Calculated properties

[PBEsol ΔSCF on HSE06 geometries] SiO2 on Si(001), Si atom (bonded to 1 F at 1.59 Å, 1 O at 1.62 Å and 2 Si at 2.32 to 2.33 Å; bonded to the added F; 1.3 Å into the Si from the interface) at a Si dangling bond (backed by two Si and one O) with added F (charge 0; 0.7 Å into the Si from the interface) in a stack (remark: atoms' shifts narrowly missed their lab check; one small model of the interface; the frozen core made Si's shifts 12% too large in test molecules): core-level Si 2p binding-energy shift (relative to the mean line inside the Si without the defect) = 1.63 eV, initial-state part of the Si 2p shift (relative to the mean line inside the Si without the defect) = 0.87 eV, final-state (screening) part of the Si 2p shift (relative to the mean line inside the Si without the defect) = 0.76 eV